DFT results

CH2CCHCCH2 adsorbed on the Ni/Si-terminated NiSi(111) surface by rev-vdW-DF2 (remark: this method missed its lab check) -> formation energy (reference species: CH4(g), H2(g)) 4.55 eV
the reaction RuF* → Ru* + F* on Ru(0001) precovered with 15.7 Si per nm², 1.02 nm² cell by optB88-vdW//rev-vdW-DF2 (remark: the same calculation in rev-vdW-DF2 missed its lab check on clean surfaces' barriers; the barrier may be too high, as the path starts above the reactants' lowest state; the saddle has no imaginary mode on a rigid slab; the layer is metastable; an earlier saddle may be higher) -> forward activation barrier from the adsorbed reactant 0.49 eV, transition-state energy relative to the separately adsorbed products 0.56 eV, transition-state destabilisation relative to the clean surface, both energies referenced to the gas (positive = less stable) -1.41 eV
gas-phase ion-pair formation e⁻ + AlH2(NMe3) → AlH(NMe3)⁺ + H⁻ + e⁻ by ωB97M-V//ωB97X-D3(BJ) (remark: not checked against measurements) -> 0 K thermochemical threshold energy 7.89 eV
amorphous 2:1:1 indium-gallium-zinc oxide, Ga atom (neighbours O at 1.84, 1.85 and 1.91 Å; H at 1.62 Å; nearest metal Zn at 2.69 Å; 1.62 Å from the defect) at an O vacancy holding one H (charge +1; as H on metal; the missing O was bonded to 2 Ga and 1 Zn; nearest metals Ga at 1.8 Å, Zn at 1.9 Å, Ga at 2.6 Å, Ga at 2.7 Å and Ga at 3.7 Å) by HSE06 on r²SCAN geometries (remark: such values missed their lab check; a learned potential made the glass) -> C_Q(⁷¹Ga) 21.7 MHz, η (EFG) 0.80
bare C54-phase TiSi2(001), C atom (in C2H6NSn; bonded to 3 H and N, and to Ti of the surface) of reacted Sn(NMe2)4 (split into C2H6NSn (on Si and Ti), 2 × C2H6N (on Ti) and C2H6N (on Si)), adsorbate coverage of 0.64 per nm² by PBEsol ΔSCF on r²SCAN+rVV10 geometries (remark: its lab check passed, but had no case like this; the thin slab distorts; the surface is metastable, as it has a lower form; other products may be lower) -> C 1s binding energy (referenced to the Fermi level, calibrated to one measured line) 285.73 eV
CH3CNCH3 adsorbed on Al-terminated RuAl(100) by rev-vdW-DF2 -> net Bader charge of the adsorbate -0.96 e, ΔΦ upon adsorption (1 adsorbate per 1.07 nm²) -0.43 eV, upper end of the adsorbate's harmonic vibrational spectrum 3018 cm-1
amorphous AlOF, reaction Al* + NH3(g) → Al(NH3)* at a top Al atom (originally bonded to 4 F and 2 O), in a rebuilt form of the surface, 1.39 nm² cell by RPBE//r²SCAN+rVV10 (remark: not checked against measurements; a state may be metastable; one site of one small amorphous model) -> reaction energy of the ligand's uptake -0.51 eV
Hf-doped wurtzite GaN with Hf on 18.8% of cation sites and charge-compensating vacancies on 6.25% of cation sites, no applied stress, one SQS realization with cell contents Ga36Hf9N48, uniformly poled (one domain) by r²SCAN+rVV10 (remark: this method missed its lab check) -> piezoelectric strain coefficient d31 -3.3 pm/V, piezoelectric strain coefficient d15 -3.7 pm/V
Si3Ge:In (P-4m2, [In] = 3.8×10²⁰ cm⁻³, 1.04% of Si sites), ordered alloy, periodic array of neutral dopants, site beside 2 Si and 2 Ge, at the undoped r2SCAN lattice, site symmetry mm2, no spin-orbit coupling by LAK on r²SCAN geometries (remark: the same calculation in HSE06 missed its lab check; another form is close in energy, and other methods may prefer it) -> m*_opt along c (rigid-band model of the undoped host at the same hole density) 0.338 m₀, rigid-band basal-plane (⊥ c) hole optical mass of the dopant-free host at the same carrier concentration 0.341 m₀
tungsten mononitride (WN) (No. 221), hydrogen trapped by the nitrogen vacancy, H adjacent to 4 W, relative to the defect-free crystal and gas-phase H2, pure N as reservoir for the removed N by r2SCAN (remark: not checked against measurements) -> heat of solution without zero-point correction 2.05 eV, solution energy E_sol including zero-point energy 2.08 eV
an isolated pair of neutral Mn and I atoms, lowest electronic state found, head-on collision, by centre-of-mass energy by scalar-relativistic CCSD(T) (remark: not checked against measurements; less sure, as one determinant describes the pair poorly) -> apsis of the collision at 1 eV 1.995 angstrom, apsis of the collision at 3 eV 1.883 angstrom, apsis of the collision at 10 eV 1.666 angstrom
Sn-doped m-ZrO2 (P21/c), 25 cat% Sn, zero stress, one Zr24Sn8O64 special quasirandom structure (SQS) by r2SCAN (remark: not checked against measurements) -> total energy relative to the ferroelectric orthorhombic phase (Pca21) -37.8 meV per formula unit
N at the Σ5 (310)[001] symmetric tilt boundary in body-centred cubic Mo, interstitial, 6.37 solute atoms/nm² by r2SCAN -> nearest-neighbour N–Mo spacing (minimum) 2.04 angstrom, Bader charge on the nitrogen solute -1.49 e, Δδn (normal expansion, relative to clean GB) 0.15 angstrom
amorphous HfO2 film surface with an areal OH density of 6.7/nm², reaction OH* + Hhfac → hfac* + H2O (Hhfac = hexafluoroacetylacetone (enol)), surface cell area 1.19 nm² by ωB97M-V//r²SCAN+rVV10 (remark: r2SCAN+rVV10 missed its lab check on barriers; one patch of a glass that a learned potential made) -> transition-state level, with the zero of energy at the separated reactants -1.45 eV, greatest barrier out of a local minimum on the reaction path 0.11 eV
the reaction N(CH3)2* → CH3NCH2* + H* on Al/Rh-terminated RhAl(110) by rev-vdW-DF2 (remark: not checked against measurements) -> reaction energy E_rxn, non-interacting separate adsorbates -0.07 eV
gaseous SeH(SH), name: hydrido(sulfanyl)selenium by CCSD(T)//ωB97X-D3(BJ) (remark: not checked against measurements) -> IE_v 9.59 eV, ionization energy (adiabatic) 8.81 eV, adiabatic electron affinity 0.88 eV, vertical electron detachment energy of the anion 1.98 eV
the reaction Co(CO)2* → Co(CO)* + CO* on Co/Si-terminated CoSi2(110) by optB88-vdW//rev-vdW-DF2 (remark: this method puts whole depositions too far uphill) -> reaction energy E_rxn, non-interacting separate adsorbates -1.23 eV
Si-terminated HfSi(210) (lattice constants b < c < a) with adsorbed Si2H6 by detailed balance with unit sticking on rev-vdW-DF2 (remark: this method missed its lab check on binding energies) -> log10 of the desorption rate constant in s⁻¹ at 200 °C -0.2, log10 of the desorption rate constant in s⁻¹ at 300 °C 2.8, log10 of the desorption rate constant in s⁻¹ at 400 °C 5.0
aqueous cleavage of the Ga-O bond of Ga(OH)2(H2O)-OSn(OH)3 (a cluster model of an oxide of In, Ga, Zn or Sn, such as IGZO or ITO) by acid hydrolysis with H3O⁺, hydrolysis reaction, 3 additional explicit waters, etchant concentration 1 mol/L by ωB97M-V/SMD//B3LYP-D4 (remark: this method missed its lab check; includes the metal's uptake of water; the metal may hold too few waters; forms with a further bridge, which can be much lower, were left out) -> Gibbs free energy of the reactant complex relative to the separated reactants at 25 °C -68.3 kJ mol⁻¹, ΔG‡ (Ga–O cleavage, 25 °C, vs. separated reactants) -14.5 kJ mol⁻¹, relative Gibbs energy of the post-reaction complex (25 °C, separated reactants as zero) -37.1 kJ mol⁻¹
polar orthorhombic (Pca21) Hf0.5Zr0.5O2 with Nb on 12.5% of the cation sites and compensating vacancies on 3.12% of the cation sites, stress-free, one quasi-random Zr14Hf13Nb4O64 cell, lowest unconstrained path found for polarization reversal in 32 formula units by PBEsol (remark: not checked against measurements) -> polarisation switching barrier 40.8 meV per formula unit
clean (110) surface of NiAl, surface Al atom (bonded to 6 Ni and 4 Al, and to O of the adsorbate; 0.1 Å above the adsorbate-free surface's top heavy atom; one of 2 alike) beside intact adsorbed CF3COOH, adsorbate coverage of 1.08 per nm² by r²SCAN ΔSCF on r²SCAN+rVV10 geometries (remark: its lab check passed, but had no case like this) -> ΔEB(Al 2p3/2) relative to the substrate line 0.26 eV, Al 2p3/2 XPS shift due to initial-state effects, measured from the substrate's own peak 0.22 eV, final-state contribution to the Al 2p3/2 core-level shift relative to the substrate peak 0.04 eV
the aqueous equilibrium [Si(C2H3O2)(OH)4]⁻ + C2H4O2 ⇌ [Si(C2H3O2)2(OH)3]⁻ + H2O, ligand, in any protonation state: acetate by ωB97M-V/SMD//B3LYP-D4 with 12 explicit outer waters (remark: not checked against measurements, and ωB97M-V/SMD's mean absolute error on binding constants is 1.8 log units) -> log K value for the reaction at 25 °C 1.9, standard Gibbs free energy change for the reaction at 25 °C -10.9 kJ mol⁻¹
(101)-oriented alpha-cristobalite SiO2 with 4.9 Q3 Si-OH surface sites per nm², band of the bend of OH bonded to Hf and Zr (mixed with the Hf-O stretch of OH bonded to Hf and Zr; the lower in wavenumber of 2 such; one mode per cell) at the reacting site after the step Hf-O-H* + ZrCl4 → Hf-O-ZrCl3* + HCl (earlier: HfCl4 binds at O-H and loses Cl as HCl, then H2O replaces the grafted group's Cl with OH, releasing HCl (three times)), 1.6 nm² surface cell by r²SCAN+rVV10 (remark: not checked against measurements; the product may have lower forms) -> infrared band strength per cell for out-of-plane polarisation 94 km/mol
Si3H8* → SiH3SiH2SiH2* + H* on the Si-terminated NiSi2(111) surface by rev-vdW-DF2 -> dTS(Si-H), breaking bond 1.70 angstrom, TS imaginary mode frequency with a frozen slab (absolute value) 387 cm-1, net Bader charge of the adsorbate at the transition state -0.22 e, ZPE correction to Ea,fwd -0.07 eV
[Fe(NO3)(H2O)5]²⁺(aq), pentagonal bipyramidal, sextet, ligand bound by 2 O; ligand, in any protonation state: nitrate by B3LYP-D4/C-PCM with 12 explicit outer waters -> average Fe–O(ligand) bond length 2.298 angstrom, mean iron–oxygen distance for inner-sphere water ligands 2.056 angstrom, number of solute–H···OH₂ hydrogen bonds to the outer waters 10, number of hydrogen bonds donated to the solute by outer-shell water molecules 1
hexagonal La2O3 (P-3m1), vacancy of O, on the O site with 6 La neighbours at a mean 2.73 Å, net spin 0 μB at charge 0 and 1 μB at charge -1 by r2SCAN (remark: one charge is never the lowest (negative U); one charge would lose its carrier to a band; the host also self-traps holes; such values missed their lab check) -> luminescence band width at 0 K for capture of a hole by the defect with charge -1 0.46 eV
bare TiN(100) slab, reaction MoCl5 → MoCl4* + Cl* at a full inhibitor layer of trichloro(propyl)silane (bound by Si(nPr)Cl3 → SiC3H7Cl2* + Cl*; 1.7 per nm²), less one molecule per cell,, surface cell area 1.78 nm² by r²SCAN+rVV10 (remark: an unconfirmed saddle; its electronic state is in doubt) -> reacting Mo···Cl separation at the transition state 3.55 angstrom, reacting Cl···Ti separation at the transition state 2.87 angstrom
zincite (zinc(II) oxide), Zn-site vacancy neighboring an interstitial H atom, charge 0, spin 1/2, about C1 symmetry, nucleus: Zn with 4 O at 1.94 to 2.00 Å, 2.0 Å from the atom with the most spin, the higher in isotropic coupling's size of 2 such by r²SCAN on HSE06 geometries (remark: the isotropic part lacks core polarization) -> ⁶⁷Zn isotropic hyperfine interaction A_iso -18.9 MHz, axial component (A∥ − A_iso)/2 of the ⁶⁷Zn hyperfine tensor -2.29 MHz
amorphous TiO2 film surface with an areal OH density of 4.1/nm², reaction Ru(C6H6)(chd) → Ru(C6H6)* + chd (Ru(C6H6)(chd) = (benzene)(1,3-cyclohexadiene)ruthenium), surface cell area 1.46 nm² by HSE06-D3(BJ)//r²SCAN+rVV10 (remark: r2SCAN+rVV10 missed its lab check on barriers; a higher saddle may lie on the way; a lower path may exist; its electronic state is in doubt; one patch of a glass that a learned potential made) -> ETS − EIS, with the adsorbed state as initial state (IS) 1.48 eV, transition-state level, with the zero of energy at the separated reactants 0.17 eV
C (Fd-3m), F on C's site, charge -1, 2 unpaired electrons, no free-carrier scattering, 1e20 defects/cm³ by HSE06 (partly with r²SCAN force constants) + T-matrix and Boltzmann transport (remark: the same calculation in r2SCAN missed its lab check on dopants that give free carriers; leaves out scattering by the defect's spin or reorientation; from a small supercell, whose images affect the defect strongly) -> lattice thermal conductivity κL at 300 K in the mass-only approximation for defect scattering 1830 W/(m K), lattice thermal conductivity at 300 K with defect scattering from force-constant changes only 709 W/(m K)
gas-phase reaction e + RuOCl3 → RuOCl2 + Cl⁺ + 2e by PBE0-D3(BJ)//ωB97X-D3(BJ) (remark: not checked against measurements; a ground state's spin is unsure) -> 0 K thermochemical threshold energy 15.37 eV
amorphous 1:1:4 indium-gallium-zinc oxide, In atom (bonded to 6 O at 2.08 to 2.36 Å), quenched sample no. 4, free of defects by r2SCAN (remark: such values missed their lab check, which had only other elements; a learned potential made the glass; the sign means little, as η is near 1) -> ¹¹⁵In nuclear quadrupole coupling constant (C_Q) -241 MHz, η (EFG) 0.97